Computed values

v2-sregTM predicts that the Fe-Ir compound FeIr5 (space group #65) (+1.2% [100] uniaxial strain) has a magnetic moment of 0.00 μB/atom.

SCAN predicts that PdPtSn2S8 (palladium platinum tin sulfide) (space group #2) has a theoretical band gap of 0.73 eV.

PET-OMAD-S (machine-learned potential) gives K2AuBr2Cl2 (space group #65) (ε_biax = -1.5% in the (001) plane, all other strains zero) a lowest optical phonon at the zone centre (negative if imaginary) of 50.95 cm⁻¹.

As measured, unstrained BP (F-43m) has a band gap of 2.0 eV (298 K). GFN1-xTB (tight binding) predicts that wurtzite BP (-1.2% [0001] uniaxial strain) has a theoretical band gap of 2.57 eV.

PBEsol predicts that LuNbO4 (space group C2/m) has a volume of 14.6 Å³/atom.

LDA gives the La-Sc-Ga compound LaSc2Ga2 (space group #139) a theoretical band gap of 0.00 eV.

PET-OMat-S (machine-learned potential) predicts that the Ir-Al compound IrAl5 (space group #47) (remark: without LO-TO splitting) has a highest zone-center phonon of 396 cm-1.

PET-OMat-S (machine-learned potential) gives Ta2NbCN2 (space group #6) a lowest optical phonon at the zone centre (negative if imaginary) of 141.9 cm⁻¹.

r2SCAN+D3(BJ)-ATM gives Mg4Zn2Te3S3 (space group #1) an electron effective mass of 0.22 m_e.

GAM gives the Ta-Ti-Mo-Co compound TaTi2MoCo2 (space group #42) a formation energy of -0.03 eV/atom.

When unstrained LiNbO3 (R3c) is measured, the thermal conductivity is 4.2 W/(m K) (300 K, may be up to 25% too high), the thermal conductivity is 4.5 W/(m K) (single crystal, in the basal plane, 300 K) and the thermal conductivity is 4.4 W/(m K) (single crystal, along c, 300 K). r²SCAN predicts that ferroelectric LiNbO3 (space group R3c) (-1.2% uniaxial strain along [0001]) has a lowest optical phonon at the zone centre (negative if imaginary) of 155.3 cm⁻¹, a mean lattice thermal conductivity at 300 K of 4.638 W/(m K), a lattice thermal conductivity across the c axis at 300 K of 4.077 W/(m K), a lattice thermal conductivity along the c axis at 300 K of 5.760 W/(m K) and a mean lattice thermal conductivity at 300 K with a single isotope of each element of 4.645 W/(m K).

PBEsol predicts that Nb2CoSi2 (niobium cobalt silicide) (space group #71) has a lowest optical phonon at the zone centre (negative if imaginary) of 126.4 cm⁻¹, an electron-phonon coupling constant λ of 0.339 and an electrons' mean free path at 300 K of 4.868 nm.